Calculated properties

We ran RPBE ΔSCF on r2SCAN+rVV10 geometries on a surface Ir atom (bonded to 9 Ir, and to I of the adsorbate; level with the adsorbate-free surface's top heavy atom; one of 6 alike) beside reacted HfI4 (split into HfI3 (on Ir) and I (on Ir)) on Ir(111) (clean surface) (surface coverage 0.98 nm⁻²) (remark: its lab check passed, but had no case like this; other products may be lower) and found that its Ir 4f7/2 core-electron binding energy (CEBE) from EF on a scale anchored to one measured line is 60.50 eV and its EB(Ir 4f7/2) − EB(substrate Ir 4f7/2) is -0.31 eV.